First-principles data

| Crystal | Symmetry | System | Theory | Remark | Result |
|---|---|---|---|---|---|
| Pt4Pd3Al | C2/m | Ga substituting for Al, 1 in 4 | r2SCAN+SOC | doubtful: it includes the strain energy of another functional's geometry | substitution energy 1.0 eV |
| Y2Pd6In | P-3m1 | - | r²SCAN | - | K_0 122 GPa |
| In2Ga2S3Se | - | 2D sheet | TPSS | - | effective mass of electrons 0.22 m_e |
| BaSrPtGe | R3m | (11-20) facet, 11.0 Å thick film | HSE12s | - | near-Fermi-level density of states (DOS, window half-width ≈ 0.2 eV) 0.709 states/eV per atom |